Compound & Symmetry & Functional & Remark & Enthalpy of mixing ΔH_mix from the P3m1 end members CdHgSTe and CdHgSSe [meV atom⁻¹] \\
\hline
trigonal Cd3Hg3S3TeSe2 & P31m & HSEsol & doubtful: it includes the strain energy of another functional's geometry & -0.211 \\